Simulation summary

crystal  space group  case  method  remark  result
TiSi2  Cmcm  Mn diffusion by exchange with a vacancy, on the Ti site, paired with a V_Ti, axes a < c < b, rich limits from the pure elements or spontaneous vacancy formation, competing phases ignored  optB86b-vdW on r2SCAN geometries  the same calculation in r2SCAN missed its lab check; an upper bound; diffusion in real samples may be far faster  Q with thermal equilibrium vacancies (Ti-rich limit) 7.01 eV; Q with thermal equilibrium vacancies (Si-rich limit) 5.32 eV
a-InGaZnO (In:Ga:Zn = 1:3:6)  -  O atom (neighbours Zn at 1.90 Å (which has 4 O), Zn at 1.92 Å (4 O), Zn at 1.96 Å (4 O), Zn at 2.34 Å (4 O); 2.35 Å from the defect) at an O vacancy (charge 0; the missing O was bonded to 1 Ga and 3 Zn; nearest metals Zn at 1.5 Å, Ga at 1.6 Å, Zn at 2.0 Å, Zn at 2.7 Å and Zn at 3.5 Å)  HSE06 on r2SCAN geometries  such values missed their lab check; a learned potential made the glass  ¹⁷O quadrupole coupling constant (C_Q) 1.67 MHz; quadrupolar asymmetry parameter η_Q 0.54
4H-SiC  -  (Ga_Si + O_i) complex, 4H polytype, charge 0, spin 1/2, on the quasi-cubic site of Si, about Cs symmetry, nucleus: Ga with 3 C at 1.94 to 1.96 Å and 1 O at 2.01 Å, part of the defect, 2.45 Å from the atom with the most spin  HSE06  rough, as it's sensitive to the k-mesh; the isotropic part lacks core polarization  Fermi contact term for ⁶⁹Ga -32.4 MHz; Ga-69 dipolar hyperfine constant A_dip (A∥ = A_iso + 2A_dip) 4.24 MHz
C  Fd-3m  point defect Ca_C, q = +2, S = 2/2, without phonon–carrier scattering, n_def = 1×10²⁰ cm⁻³  HSE06 (partly with r2SCAN force constants) + T-matrix and Boltzmann transport  the same calculation in r2SCAN missed its lab check on dopants that give free carriers; leaves out scattering by the defect's spin or reorientation; may not be converged in the phonon mesh; rough, as its spin state depends on the k-points  lattice thermal conductivity at room temperature with a boundary scattering length of 20 nm 60.6 W m⁻¹ K⁻¹; lattice thermal conductivity at room temperature with a boundary scattering length of 100 nm 157 W m⁻¹ K⁻¹; lattice thermal conductivity at room temperature with a boundary scattering length of 1000 nm 295 W m⁻¹ K⁻¹
SiH3CH3* → SiH2CH3* + H* over Si-terminated NbSi2(10-12) in the presence of 7.8 CH3O per nm²  -  in-plane cell area 1.53 nm²  harmonic transition-state theory on r2SCAN+rVV10//rev-vdW-DF2  the same calculation in rev-vdW-DF2 missed its lab check on clean surfaces' barriers; the surface itself rearranges; an adsorbed state may be short-lived; the layer rearranges into a higher form than its reference, and a lower one may exist; the barrier may be far too high, as the top wasn't joined to the reactant; no saddle, as the path falls straight to the products  lg(k_fwd/s⁻¹) at 200 °C -2.1; lg(k_fwd/s⁻¹) at 300 °C 0.0; lg(k_fwd/s⁻¹) at 400 °C 1.5; log10 of the backward rate constant in site⁻¹ s⁻¹ at 300 °C and unit coverages 5.9
IrSi  Pnma  point defect Ge_Ir, chemical potentials bounded by the elemental phases or spontaneous vacancy formation, competing compounds not considered  RPBE on r2SCAN geometries  not checked against measurements  dissolution energy of Ge from bulk Ge (Ir-rich) 1.95 eV; dissolution energy of Ge from bulk Ge (Si-rich) 0.62 eV
HfO2  Pca21  Si on Hf's site next to Zr on Hf's site, charge -1, spin 1/2, about C1 symmetry, nucleus: Si with 3 O at 1.68 to 1.71 Å, part of the defect and with the most spin  DD-PBE0 on HSE06 geometries  the electron may be partly the host's own  ∫(ρ↑ − ρ↓) dV over the atom's Voronoi cell 0.596 electrons
hydroxylated monoclinic ZrO2(-111) surface (4.5 bridging OH/nm²)  -  Mo atom (bonded to O and 4 Cl, and to 2 O of the surface) of intact adsorbed MoOCl4, areal coverage of 0.75 per square nanometer  r2SCAN ΔSCF on r2SCAN+rVV10 geometries  not checked against measurements; a bond of the surface opens; less sure for a transition metal in a compound  ΔBE_i(Mo 3d5/2) vs. gas-phase MoOCl4, Mo bonded to O and 4 Cl -0.96 eV
hydrogen-terminated silicon (110) surface with a single hydrogen atom on every outermost silicon atom  -  ordered monolayer of the alkyne C6H10 (Si-H* + R-C≡CH → Si-CH=CHR*, R = butyl), 3.19 molecules/nm², 2 per cell  r2SCAN+rVV10 on rev-vdW-DF2 geometries  not checked against measurements  energy change per molecule on reaction of the gas with the uncoated surface (negative if energy is released) -2.38 eV
the transition state of the gas-phase ligand exchange ReCl5 + BH3 → ReHCl4 + BH2Cl  -  triplet path, step 1 of 2  ωB97X-V  -  length of the Re–Cl bond that is cleaved in the reaction 2.24 angstrom; Mayer bond order for the rhenium–chlorine bond that undergoes cleavage in the reaction 1.04; length of the B–H bond that is cleaved in the reaction 1.20 angstrom; Mayer bond order for the boron–hydrogen bond that undergoes cleavage in the reaction 0.90; Re-H internuclear distance for the bond formed in going from reactants to products 2.93 angstrom; Mayer bond order (MBO) of the Re–H bond created during the reaction 0.07
W2C  P-31m  Cl bound to the W vacancy, Cl in V_W (3 W, 5 C nearby), displaced host C, solution energy with vacancy formation, μ_Cl from Cl2(g), μ_W = elemental W  r²SCAN  not checked against measurements  E_sol (no ZPE) 2.84 eV; E_sol (with ZPE) 2.89 eV
GaN(0001), with three Cl for every four top Ga atoms  -  recoil ejection of Cl from the surface, kick along the outward normal to the Cl atom, which has 1 Cl-Ga bond to the surface and is outermost, 1.05 nm² cell at 0 K  HSE06 on r2SCAN geometries  not checked against measurements  single-point removal energy of neutral Cl with no geometry optimization 4.24 eV